Computed values

Within r2SCAN meta-GGA, K3PaSn2O6 (P-3m1) is found to have a basal-plane hole effective mass of 1.6 mₑ and a c-axis hole effective mass of 3.7 mₑ.

Within r2SCAN meta-GGA, barium peroxide (Pnma) is found to have a c-axis hole effective mass of 1.6 mₑ and a hole eff. mass (a direction) of 2.1 mₑ.

Within r2SCAN meta-GGA, CsY(NH₂)₄ (C2/c) is found to have a hole effective mass along [010] of 3.3 mₑ, a hole effective mass at 10° from the normal to the ab plane of 3.7 mₑ and a hole effective mass m_h* at 10° from [100] of 6.1 mₑ.

Within r2SCAN meta-GGA, NASICON-type Na₄Hf₂Ge₃O₁₂ is found to have a basal-plane hole effective mass of 2.2 mₑ and a c-axis hole effective mass of 7.8 mₑ.

Within r²SCAN+U, Mn₃CrSn₂(PO₄)₆ (P1) is found to have a hole eff. mass (3° from [01−1]) of 8.9 mₑ and a hole effective mass m_h* at 3° from [100] of 31 mₑ.

C₁₀H₈N₂O₇P₂Sn₃ (P-1) was studied in r²SCAN+rVV10, where its hole eff. mass (a direction) equals 0.57 mₑ.

Within r²SCAN+U, NaAc3Mn2O9 (P-3m1) is found to have a basal-plane hole effective mass of 3.3 mₑ and a c-axis hole effective mass of 5.4 mₑ.

C8H15NO6 (P1) was studied in r²SCAN+rVV10, where its hole eff. mass (a direction) equals 1.6 mₑ.

Within r2SCAN meta-GGA, Mg2GaTaN4 (Pmn21) is found to have a c-axis hole effective mass of 1.7 mₑ, a hole eff. mass (a direction) of 1.9 mₑ and a hole effective mass along [010] of 2.6 mₑ.

Within r²SCAN+U+rVV10, Mn₄SiO₄(TeO₃)Br₂ (P2₁/m) is found to have a hole effective mass m_h* at 4° from [100] of 5.6 mₑ, a hole effective mass along [010] of 9.1 mₑ and a hole effective mass at 4° from the normal to the ab plane of 35 mₑ.

Within r²SCAN+U+rVV10, KCdMnCl₅ (C2/c) is found to have a hole eff. mass (9° from bc-plane normal) of 1.7 mₑ and a m_h* (9° from c) of 9.3 mₑ.

Within r²SCAN+rVV10, C₁₀H₃Cl₆NO (P2₁) is found to have a hole effective mass along [010] of 3.2 mₑ and a hole eff. mass (a direction) of 3.6 mₑ.

Within r²SCAN+U, nickel metaphosphate (C2/c) is found to have a hole effective mass at 27° from the normal to the ab plane of 3.0 mₑ, a hole effective mass along [010] of 4.8 mₑ and a hole eff. mass (4° from [10−1]) of 8.1 mₑ.

Within r²SCAN+rVV10, caesium sulfide (P6₃/mmc) is found to have a basal-plane hole effective mass of 0.93 mₑ and a c-axis hole effective mass of 4.2 mₑ.

Within r²SCAN+U, AgNiF6 (R-3) is found to have a basal-plane hole effective mass of 1.6 mₑ.

CsCuBe₂F₈ (R-3) was studied in r2SCAN meta-GGA, where its basal-plane hole effective mass equals 6.4 mₑ and its c-axis hole effective mass equals 5.5 mₑ.

Within r2SCAN meta-GGA, Sr₂ScNbO₆ (C2/m) is found to have a hole effective mass along [010] of 1.7 mₑ, a c-axis hole effective mass of 1.7 mₑ and a m_h* normal to the bc plane of 7.1 mₑ.

Ra2PoF8 (Imm2) was studied in r2SCAN meta-GGA, where its hole effective mass along [010] equals 2.9 mₑ, its hole eff. mass (a direction) equals 4.2 mₑ and its c-axis hole effective mass equals 6.6 mₑ.

Within r²SCAN+U, AgTi(SO4)2 (C2/m) is found to have a hole effective mass at 4° from the normal to the ab plane of 35 mₑ, a hole effective mass along [010] of 36 mₑ and a hole effective mass m_h* at 4° from [100] of 37 mₑ.

C₁₂H₈CdN₁₀S₂ (Aea2) was studied in r²SCAN+rVV10, where its hole eff. mass (a direction) equals 4.6 mₑ.

Within r²SCAN+U, NaTl₂V₃F₁₂ (R-3m) is found to have a basal-plane hole effective mass of 4.4 mₑ and a c-axis hole effective mass of 35 mₑ.

Within r²SCAN+rVV10, Ca₅PbBr₁₂ (C2/m) is found to have a hole effective mass m_h* at 19° from [100] of 2.9 mₑ, a hole effective mass along [010] of 3.2 mₑ and a hole effective mass at 19° from the normal to the ab plane of 5.7 mₑ.

Cd(SO₂)₂(AsF₆)₂ (Fdd2) was studied in r2SCAN meta-GGA, where its hole eff. mass (a direction) equals 6.3 mₑ, its hole effective mass along [010] equals 12 mₑ and its c-axis hole effective mass equals 20 mₑ.

Within r2SCAN meta-GGA, La3(TeO6)(BO3) (P63) is found to have a basal-plane hole effective mass of 28 mₑ and a c-axis hole effective mass of 9.9 mₑ.